r²SCAN gives Na2BeSnF6 in P1, #1 an electron effective mass at 16° from the normal to the ac plane of 0.74 m0, an electron m* at 19° relative to the c axis of 1.1 m0 and a conduction-band effective mass at 12° from the a axis of 1.5 m0.
r2SCAN+rVV10 gives Rb2CaCd2Te4 in C2/m, #12 an effective electron mass in the b direction of 0.20 m0, an electron effective mass along an axis tilted 21 degrees from [101] of 0.39 m0 and an electron effective mass along an axis tilted 17 degrees from [10−1] of 1.3 m0.